Computed values

## alpha-scandium (0001) surface, thickness t = 20.6 Å
DFT-LDA results
remark: doubtful: it includes the strain energy of another functional's geometry
surface energy per unit area: 1.4 J/m2

## InAl6, (100)-oriented slab, parent-cubic {221} orientation, thickness of about 14 Å, with replacement of the outermost aluminum by zinc
DFT (PBEsol) results
work function φ: 4.2 eV